DFT results

At the r2SCAN level, amorphous InGaZnO4 (quenching rate = 270 K/ps) with one O atom replaced by Cl (at an O site originally bonded to Zn at 1.89 Å, Zn at 1.95 Å, Zn at 2.10 Å, In at 2.17 Å) (remark: a learned potential made the glass; not checked against measurements; one site in one model; includes a lasting rearrangement of the glass) shows a (+/−) level's depth below the conduction band minimum of -0.59 eV.
At the PBEsol level, Pd segregant at the Σ3 (111)[1-10] STGB in bcc Mo (one solute atom per 0.69 nm²) (remark: the same calculation in r2SCAN missed its lab check) shows a segregation energy at the preferred site with respect to the substitutional position in bulk Mo (negative = exothermic) of -1.20 eV.